Computed values

[HSE] BaSc2S4 (Cmcm): calculated band gap = 1.79 eV
[HSE] BaMn2(PO4)2 (R-3): calculated band gap = 5.67 eV
[r2SCAN+rVV10] C15H14FeO4 (Cc): calculated band gap = 2.70 eV
[HSE] MgNiGa4O8 (R3m): calculated band gap = 3.28 eV
[HSE] Ni(NO3)3 (Ima2): calculated band gap = 0.00 eV
[r2SCAN+rVV10] K2LaPaTe4 (P2/m): calculated band gap = 0.00 eV
[HSE] La2NSe (R3m): calculated band gap = 0.00 eV
[r2SCAN+rVV10] PtRhTe6 (R-3): calculated band gap = 0.00 eV
[HSE] YAgHg2F8 (I422): calculated band gap = 2.52 eV
[r²SCAN] La2Pd4In5 (Fmmm): calculated band gap = 0.00 eV
[r²SCAN] Sr2CuZnO2Se2 (P3m1): calculated band gap = 0.00 eV
[r²SCAN] PdAuIn4 (P4/mmm): calculated band gap = 0.00 eV